Calculated properties

compound  space group  system  method  remark  surface energy per unit area [J/m2]
FeB-type PtY(1 0 1) surface  #62  -  DFT (r2SCAN)  -  1.3
ZrSi2-type HfSi$_2$(0 2 1) surface  -  -  DFT (r2SCAN)  -  1.4
Nb$_4$PdRu$_2$Te$_{12}$(4 0 $\bar{1}$) surface  #12  -  r2SCAN+rVV10  -  0.3
AlNZr$_2$ MAX phase(10$\bar{1}$0) surface  -  -  DFT (r2SCAN)  -  1.6
Y12Bi3PO28  C2/m  (40-1) surface  DFT (r2SCAN)  -  1.0
CuFe$_2$Ge$_2$(0 1 0) surface  #51  -  DFT (r2SCAN)  -  1.4
WAlSi  P3212  (11-21) surface  DFT (r2SCAN)  -  2.1
Br$_6$Rb$_3$Sn(32$\bar{5}$4) surface  #148  -  DFT (r2SCAN)  -  0.1
Ir$_4$Nd$_{11}$Tl$_9$(1 3 0) surface  #65  -  DFT (r2SCAN)  -  1.0
Ga8BiAs7  F-43m  (110) surface  DFT (r2SCAN)  -  0.6
Ni$_2$O$_9$V$_4$(2 0 $\bar{3}$) surface  #9  -  r2SCAN+rVV10  -  1.5
BaLiSb(11$\bar{2}$4) surface  #194  -  DFT (r2SCAN)  -  0.6
Ge$_8$Mg$_{16}$P$_{31}$SbSn$_8$(0 1 $\bar{2}$) surface  #1  -  DFT (r2SCAN)  may be polar  0.9
OsIn3  P42/mnm  (101) surface  r2SCAN+rVV10  may be polar  1.4
N$_2$Zr$_3$(11$\bar{2}$3) surface  #167  -  r2SCAN+rVV10  -  2.2
Sr14Sn3As12  R3  (10-11) surface  DFT (r2SCAN)  may be polar  0.7
Au$_{31}$S$_{16}$Tl(0001) surface  #166  -  DFT (r2SCAN)  -  0.5
B$_3$Pd$_7$(11$\bar{2}$0) surface  #186  -  DFT (r2SCAN)  -  1.6
AlC$_2$Hf$_4$N(10$\bar{1}$0) surface  #186  -  DFT (r2SCAN)  -  1.9
AgCuSnTe$_4$Zn(1 1 0) surface  #82  -  DFT (r2SCAN)  -  0.6
BSbSi$_2$(1 0 1) surface  #122  -  DFT (r2SCAN)  -  1.1
KLiS(0 0 1) surface  #129  -  DFT (r2SCAN)  -  0.2
Sc$_6$Se$_5$(1 0 $\bar{1}$) surface  #12  -  r2SCAN+rVV10  -  0.6
antiperovskite AlCY$_3$(2 1 0) surface  -  -  r2SCAN+rVV10  -  1.6
LiSbZn(0001) surface  #186  -  r2SCAN+rVV10  -  0.6
CaCd$_2$Hg(1 1 0) surface  #63  -  DFT (r2SCAN)  -  0.6
Fe$_4$Rh$_3$(10$\bar{1}$7) surface  #166  -  DFT (r2SCAN)  -  2.2
BaBi$_2$Zn(1 0 3) surface  #139  -  DFT (r2SCAN)  -  0.4
ordered Hf$_{0.25}$Ti$_{0.75}$(21$\bar{3}$0) surface  #191  -  r2SCAN+rVV10  -  2.5
MoSi2-type Hf2Cu  I4/mmm  (001) surface  DFT (r2SCAN)  -  1.9
La2Ni  Pnma  (011) surface, no spin  DFT (r2SCAN)  -  0.9
Ge$_2$N$_3$Na(1 1 0) surface  #36  -  DFT (r2SCAN)  -  1.2